Simulation summary

* Cs2Cu3TiF12 (P21/c): r2SCAN+U Cs 5p orbital occupancy per atom 6.0, VBM-referenced center of mass of the occupied Cs 5p partial DOS -5.45 eV, Cu 3d orbital occupancy per atom 9.1, VBM-referenced center of mass of the occupied Cu 3d partial DOS -2.41 eV, Ti 3d orbital occupancy per atom 1.7, VBM-referenced center of mass of the occupied Ti 3d partial DOS -4.10 eV
* β-quartz-type aluminum phosphate: r2SCAN meta-GGA K 125 GPa; vs lab value: AlPO4 (berlinite, P3121): bulk modulus 29.3 GPa (298 K, adiabatic, constant electric field)
* thallium magnesium neptunium sulfide Tl₂MgNpS₄ (No. 10): r2SCAN+rVV10 shifted to the HSE06 gap calculated absorption onset relative to the band gap 0.53 eV, threshold energy for direct absorption of 10 per micrometer 2.99 eV, direct optical absorption coefficient α at λ = 589 nm 0.082 per μm, ideal solar conversion efficiency of a 0.5 micron thick PV cell without phonon-assisted absorption 13.4 %
* Ra3PoSe2 (P-3m1): r2SCAN+rVV10 shifted to the HSE06 gap n_o(589 nm) 2.51, index of refraction along c at a wavelength of 589 nm 2.50
* Y₄BiPTe₂ (No. 10): r2SCAN+rVV10 electric field gradient V_zz at Bi 2.69 ×10²¹ V/m², asymmetry parameter η of the Bi EFG tensor 0.34, absolute value of the nuclear quadrupole coupling constant of bismuth 27.4 MHz, highest zero-field quadrupole resonance frequency of the Bi nuclei 4.53 MHz, electric field gradient V_zz at P -0.59 ×10²¹ V/m², asymmetry parameter η of the P EFG tensor 0.29
* intermetallic Y₂MnGa₆ (No. 225): r2SCAN meta-GGA electronic density of states at the Fermi level N(E_F) 0.25 per eV per atom
* Ba2PbPaS6 (P21/c): r2SCAN+rVV10 Ba 5p orbital occupancy per atom 6.0, centre of gravity of the occupied Ba 5p states with respect to the Fermi energy -12.23 eV, Pb 6s orbital occupancy per atom 1.7, centre of gravity of the occupied Pb 6s states with respect to the Fermi energy -7.41 eV, Pb 6p orbital occupancy per atom 1.7, Pa 6d orbital occupancy per atom 2.9
* Rb₂TeF₇ (No. 15): r2SCAN meta-GGA hull distance 43 meV per atom, cohesion energy 3.50 eV per atom, volumetric mass density 4.18 g cm⁻³, formation energy with SOC -2.496 eV per atom
* intermetallic CrPtGa (No. 8): r2SCAN meta-GGA net magnetization 0.06 μB/atom
* intermetallic MgRhIrIn (No. 216): r2SCAN meta-GGA calculated band gap 0.00 eV
* Sr2NdCu2GaO7 (Ima2): r2SCAN meta-GGA elastic constant C44 65.0 GPa, elastic constant C55 52.0 GPa, elastic constant C66 57.1 GPa
* Rb₇O₂BrCl₂ (No. 44): r2SCAN+rVV10 volume per atom 33.8 Å3/atom
* YNiF5 (C2/c): r2SCAN+U electron density-of-states effective mass 19 m0, N_c at 300 K 2.1e+21 cm^-3, energy distance to the next-lowest conduction band with the same spin orientation 0.24 eV, hole effective mass m_h* 37 m0, hole DOS mass m_dh 23 m0, valence band effective density of states N_v at 300 K 2.7e+21 cm^-3
* silver scandium telluride Ag₂ScTe₃ (No. 11): r2SCAN+rVV10 N_4d(E_F) of Ag in states/(eV·Ag atom) 0.11, N_3d(E_F) of Sc in states/(eV·Sc atom) 0.23, N_5s(E_F) of Te in states/(eV·Te atom) 0.007, N_5p(E_F) of Te in states/(eV·Te atom) 0.58
* intermetallic NbRuIrZn (No. 216), ruthenium-99 Mössbauer spectra: r2SCAN meta-GGA chemical isomer shift of Ru relative to ruthenium metal -0.38 mm/s, Mössbauer quadrupole coupling of ruthenium 0.00 mm/s
* V₅B₂Sb (No. 140): r2SCAN meta-GGA Sb 5p orbital occupancy per atom 3.6, centre of gravity of the occupied Sb 5p states with respect to the Fermi energy -4.47 eV
* intermetallic IrPt (No. 166): r2SCAN meta-GGA (remark: metallic, and in good metals electrons carry most of the heat) bulk/shear modulus ratio 2.60, v_l 4.68 km s⁻¹, S-wave velocity V_S 2.36 km s⁻¹, average speed of sound 2.65 km s⁻¹, Θ_D 321 K, κ_L,min 0.87 W/(m·K)
* cesium manganese vanadium oxide Cs₃Mn₃V₄O₁₆ (No. 2): r2SCAN+U shifted to the HSE06 gap calculated absorption onset relative to the band gap 0.47 eV, threshold energy for direct absorption of 10 per micrometer 4.32 eV, direct optical absorption coefficient α at λ = 589 nm 0.00 per μm, ideal solar conversion efficiency of a 0.5 micron thick PV cell without phonon-assisted absorption 7.0 %
* manganese indium fluoride MnIn₂F₄ (No. 139): r2SCAN+U ab-plane hole mass 12 m0, m*_h,∥c 2.4 m0
* Mn₂Ge₃O₈ (No. 12): r2SCAN+U electron density-of-states effective mass 0.34 m0, N_c at 300 K 5e+18 cm^-3, energy distance to the next-lowest conduction band with the same spin orientation 1.92 eV, hole effective mass m_h* 2.9 m0, hole DOS mass m_dh 4.0 m0, valence band effective density of states N_v at 300 K 2e+20 cm^-3
* wurtzite-stannite Ag₂ZnGeS₄: r2SCAN meta-GGA electric field gradient V_zz at Ge -1.18 ×10²¹ V/m², asymmetry parameter η of the Ge EFG tensor 0.99, absolute value of the nuclear quadrupole coupling constant of germanium 5.59 MHz, highest zero-field quadrupole resonance frequency of the Ge nuclei 0.852 MHz
* intermetallic Ag₇Au₂In₂ (No. 12): r2SCAN meta-GGA Re ε_r at 633 nm wavelength -20, imaginary dielectric function ε_2(633 nm) 8.5
* gadolinium scandium vanadium oxide GdScV₂O₈ (No. 119): r2SCAN meta-GGA hull distance 26 meV per atom, cohesion energy 6.51 eV per atom, volumetric mass density 4.69 g cm⁻³
* intermetallic Ta₅Ru₆Al (No. 71): r2SCAN meta-GGA lightness in the CIE L*a*b* color space 78, color coordinate a* 2, b* value 0.00, CIELAB chroma C* 2
* FeOF3 (P-1): r2SCAN+U+rVV10 mean net atomic charge of Fe from Bader analysis 2.16 e, mean net atomic charge of O from Bader analysis 0.00 e, mean net atomic charge of F from Bader analysis -0.72 e
* niobium aluminum antimonide Nb₄AlSb₂ (No. 140): r2SCAN meta-GGA interband imaginary permittivity ε″ at 3 eV 17, interband imaginary permittivity ε″ at 5 eV 12
* BaAg4Te3 (P4/mmm): r2SCAN+rVV10 mean Bader atomic volume of silver 21.3 Å³, mean Bader atomic volume of barium 28.9 Å³, mean Bader atomic volume of tellurium 34.3 Å³
* intermetallic YSc₉Zr₂ (No. 123): r2SCAN meta-GGA elastic constant C11 90.5 GPa, elastic constant C12 31.3 GPa, elastic constant C13 46.5 GPa, elastic constant C33 78.8 GPa, elastic constant C44 40.4 GPa, elastic constant C66 44.5 GPa
* Mn2WAl (P4/mmm): r2SCAN meta-GGA electronic density of states at the Fermi level N(E_F) 0.46 per eV per atom
* intermetallic V₃MoAl (No. 2): r2SCAN meta-GGA volume per atom 14.1 Å3/atom
* thallium thorium bromide TlThBr₅ (No. 71): r2SCAN+rVV10 shifted to the HSE06 gap threshold energy for direct absorption of 1 per micrometer 4.49 eV, calculated absorption onset relative to the band gap 0.54 eV, threshold energy for direct absorption of 10 per micrometer 4.97 eV, direct optical absorption coefficient α at λ = 589 nm 0.00 per μm, ideal solar conversion efficiency of a 0.5 micron thick PV cell without phonon-assisted absorption 0.0 %
* BaAu10In (Pmmm): r2SCAN meta-GGA interband imaginary permittivity ε″ at 3 eV 9.6, interband imaginary permittivity ε″ at 5 eV 5.0